{"formula": "α-cristobalite SiO2(101) with 4.9 single silanols per nm²", "case": "band of the umbrella of CH3 bonded to N (mixed with the antisymmetric deformation of CH3 bonded to N; 6 modes per cell) at the reacting site after the step Hf-O-H* + Hf(NMe2)4 → Hf-O-Hf(NMe2)3* + HNMe2 (earlier: HfCl4 binds at O-H and loses Cl as HCl, then H2O replaces the grafted group's Cl with OH, releasing HCl (three times)), 1.6 nm² cell", "xc": "r2SCAN+rVV10", "remark": "not checked against measurements; the product may have lower forms", "surface-normal component of the infrared intensity per cell [km/mol]": 10}